orthorhombic Ir6NiGa5 (Immm, #71), (001) face, film thickness 12.7 Å / PBEsol / nearest-neighbor distance averaged over all atoms 2.538 Å / slab thickness between the outermost nuclei 11.20 Å / shortest nearest-neighbor distance 2.483 Å
tetragonal LiBaBi (P4/nmm, #129), (100) face, film thickness 10.0 Å / PBEsol / nearest-neighbor distance averaged over all atoms 3.013 Å / slab thickness between the outermost nuclei 7.571 Å / shortest nearest-neighbor distance 2.766 Å
InGaS2Se (Cm), (010) surface, 5.7 Å film / HSE06 / nearest-neighbor distance averaged over all atoms 2.291 Å / slab thickness between the outermost nuclei 6.642 Å / shortest nearest-neighbor distance 2.171 Å
rhombohedral PtAgCu5Al (R3m, #160), (11-20) face, film thickness 8.3 Å / r²SCAN / nearest-neighbor distance averaged over all atoms 2.485 Å / slab thickness between the outermost nuclei 6.713 Å / shortest nearest-neighbor distance 2.414 Å
Ti2Nb2C3 (C2/m), (001) surface, 5.3 Å film / r²SCAN / nearest-neighbor distance averaged over all atoms 2.104 Å / slab thickness between the outermost nuclei 3.619 Å / shortest nearest-neighbor distance 2.051 Å
monoclinic MnNi3Ga (C2/c, #15), (010) face, film thickness 12.9 Å / PBEsol / nearest-neighbor distance averaged over all atoms 2.446 Å / slab thickness between the outermost nuclei 11.45 Å / shortest nearest-neighbor distance 2.404 Å
cubic ZrIrPdAl (F-43m, #216), (110) face, film thickness 9.0 Å / r²SCAN / nearest-neighbor distance averaged over all atoms 2.654 Å / slab thickness between the outermost nuclei 6.953 Å / shortest nearest-neighbor distance 2.556 Å
monoclinic Sc6BiSe3 (P21/m, #11), (010) face, film thickness 3.8 Å / PBEsol / nearest-neighbor distance averaged over all atoms 2.659 Å / slab thickness between the outermost nuclei 3.701 Å / shortest nearest-neighbor distance 2.596 Å
orthorhombic CuAsSe (Pnma, #62), (100) face, film thickness 17.4 Å / r²SCAN / nearest-neighbor distance averaged over all atoms 2.351 Å / slab thickness between the outermost nuclei 15.78 Å / shortest nearest-neighbor distance 2.311 Å
Ni3B (I-4), (110) surface, 11.8 Å film / r²SCAN / nearest-neighbor distance averaged over all atoms 2.045 Å / slab thickness between the outermost nuclei 10.41 Å / shortest nearest-neighbor distance 2.004 Å
tetragonal YCuAs2 (I4/mmm, #139), (100) face, film thickness 9.6 Å / r²SCAN / nearest-neighbor distance averaged over all atoms 2.592 Å / slab thickness between the outermost nuclei 8.218 Å / shortest nearest-neighbor distance 2.303 Å
Ba2LaAu (P4mm), (110) surface, 5.5 Å film / r²SCAN / nearest-neighbor distance averaged over all atoms 3.362 Å / slab thickness between the outermost nuclei 3.208 Å / shortest nearest-neighbor distance 2.872 Å
hcp Au, (11-20) face, film thickness 8.5 Å / r²SCAN / nearest-neighbor distance averaged over all atoms 2.773 Å / slab thickness between the outermost nuclei 6.982 Å / shortest nearest-neighbor distance 2.741 Å
hexagonal LiO (P-6m2, #187), (11-20) face, film thickness 9.3 Å / HSE06 / nearest-neighbor distance averaged over all atoms 1.712 Å / slab thickness between the outermost nuclei 7.730 Å / shortest nearest-neighbor distance 1.475 Å
monoclinic Sb6S4Te5 (Cm, #8), 2D slab, layer count 2 / r²SCAN+D3(BJ) / nearest-neighbor distance averaged over all atoms 2.786 Å / geometric thickness (center to center of the outermost atoms) 17.40 Å / mean layer spacing 10.03 Å
hexagonal LaPt2Ga (P63/mmc, #194), (11-20) face, film thickness 10.9 Å / r²SCAN / nearest-neighbor distance averaged over all atoms 2.670 Å / slab thickness between the outermost nuclei 8.872 Å / shortest nearest-neighbor distance 2.531 Å
trigonal RuCoCu2Al6 (P3m1, #156), (11-20) face, film thickness 8.2 Å / r²SCAN / nearest-neighbor distance averaged over all atoms 2.429 Å / slab thickness between the outermost nuclei 6.357 Å / shortest nearest-neighbor distance 2.314 Å
monoclinic AgBS2 (C2/c, #15), (001) face, film thickness 9.2 Å / r²SCAN / nearest-neighbor distance averaged over all atoms 1.984 Å / slab thickness between the outermost nuclei 8.428 Å / shortest nearest-neighbor distance 1.736 Å
hexagonal SrGa5 (P6/mmm, #191), (11-20) face, film thickness 4.6 Å / r²SCAN / nearest-neighbor distance averaged over all atoms 2.773 Å / slab thickness between the outermost nuclei 2.410 Å / shortest nearest-neighbor distance 2.588 Å
rhombohedral AgGaTe2 (R3m, #160), (11-20) face, film thickness 6.7 Å / r²SCAN / nearest-neighbor distance averaged over all atoms 2.601 Å / slab thickness between the outermost nuclei 5.370 Å / shortest nearest-neighbor distance 2.502 Å
cubic YAuAgAl (F-43m, #216), (110) face, film thickness 4.8 Å / r²SCAN / nearest-neighbor distance averaged over all atoms 2.719 Å / slab thickness between the outermost nuclei 2.834 Å / shortest nearest-neighbor distance 2.600 Å
ScAu5, (010)-cut slab, about 8 Å thick, with copper in place of the outermost gold / PBEsol / nearest-neighbor distance averaged over all atoms 2.550 Å / geometric thickness (center to center of the outermost atoms) 5.724 Å / distance from a substituted site to the nearest host atom in the film 2.541 Å
Cs3VO2S2 (Imm2), (100) surface, 13.0 Å film / PBEsol / nearest-neighbor distance averaged over all atoms 2.246 Å / slab thickness between the outermost nuclei 10.17 Å / shortest nearest-neighbor distance 1.674 Å
orthorhombic Rb2PdPtO4 (Amm2, #38), (010) face, film thickness 12.1 Å / r²SCAN / nearest-neighbor distance averaged over all atoms 2.164 Å / slab thickness between the outermost nuclei 9.450 Å / shortest nearest-neighbor distance 1.947 Å